{"compound": "porous organosilicate glass (SiCOH) with two methyl groups to three Si (modelled as Si27C18O45H54)", "system": "one NH3 molecule, at one cell's lowest site, centred 2.47 Å from the nearest atom of the undisturbed glass, closest contact H to O 2.39 Å, at rest", "method": "r2SCAN+rVV10", "remark": "the glass is a bond-switching model", "harmonic vibrational frequency of the guest's 7th highest mode with the glass atoms frozen [cm⁻¹]": 280, "harmonic vibrational frequency of the guest's 8th highest mode with the glass atoms frozen [cm⁻¹]": 190, "harmonic vibrational frequency of the guest's 9th highest mode with the glass atoms frozen [cm⁻¹]": 140, "harmonic vibrational frequency of the guest's 10th highest mode with the glass atoms frozen [cm⁻¹]": 130, "harmonic vibrational frequency of the guest's 11th highest mode with the glass atoms frozen [cm⁻¹]": 90}
{"compound": "low-density SiO2 glass", "system": "one HF molecule, at one cell's lowest site, centred 2.7 Å from the nearest atom of the undisturbed glass, closest contact H to O 1.76 Å, at rest", "method": "r2SCAN+rVV10", "remark": "the glass is a bond-switching model", "largest harmonic wavenumber of the guest species with the host immobilized [cm⁻¹]": 3670, "ω_harm of the guest (2nd highest mode, fixed host) [cm⁻¹]": 670, "harmonic wavenumber ν̃ of the 3rd highest guest mode in a rigid glass matrix [cm⁻¹]": 570, "harmonic vibrational frequency of the guest's 4th highest mode with the glass atoms frozen [cm⁻¹]": 170, "harmonic vibrational frequency of the guest's 5th highest mode with the glass atoms frozen [cm⁻¹]": 70, "harmonic vibrational frequency of the guest's 6th highest mode with the glass atoms frozen [cm⁻¹]": 50}
{"compound": "Si40O40N18C10H14 model of amorphous SiOCN with 11 at.% hydrogen", "system": "one CH4 molecule, at one cell's lowest site, centred 2.76 Å from the nearest atom of the undisturbed glass, closest contact H to H 2.38 Å, at rest", "method": "r2SCAN+rVV10", "remark": "the glass is a bond-switching model", "harmonic vibrational frequency of the guest's 7th highest mode with the glass atoms frozen [cm⁻¹]": 1320, "harmonic vibrational frequency of the guest's 8th highest mode with the glass atoms frozen [cm⁻¹]": 1310, "harmonic vibrational frequency of the guest's 9th highest mode with the glass atoms frozen [cm⁻¹]": 1300, "harmonic vibrational frequency of the guest's 10th highest mode with the glass atoms frozen [cm⁻¹]": 240, "harmonic vibrational frequency of the guest's 11th highest mode with the glass atoms frozen [cm⁻¹]": 200, "harmonic vibrational frequency of the guest's 12th highest mode with the glass atoms frozen [cm⁻¹]": 160}